Compound, Method, Remark, Result
single Cu adatom on one layer of pseudomorphic Pt on Ru(0001), PBEsol, not checked against measurements; the added element's arrangement is assumed, adatom migration barrier for hopping in the most favorable direction 0.140 eV
"Cu adatom (single) on Cu(111), top layer Cu_3Ag in composition", r²SCAN+rVV10, not checked against measurements; the added element's arrangement is assumed, "adatom migration barrier for hopping in the most favorable direction 0.480 eV; adatom–surface atom exchange barrier, Eex 1.045 eV"
"Ru/Ag(2 ML)/Mo(110) (single adatom, pseudomorphic film)", r²SCAN+rVV10, not checked against measurements; the added element's arrangement is assumed, "adatom migration barrier for hopping in the most favorable direction 0.346 eV; adatom–surface atom exchange barrier, Eex 0.736 eV"
a single Cu adatom on W(110) with Ag in a quarter of its top layer, RPBE, not checked against measurements; the added element's arrangement is assumed, "adatom migration barrier for hopping in the most favorable direction 0.620 eV; adatom–surface atom exchange barrier, Eex 0.406 eV"
single Ru atom adsorbed on the Co(0001) surface at a biaxial tensile strain of 3%, RPBE, not checked against measurements, adatom migration barrier for hopping in the most favorable direction 0.120 eV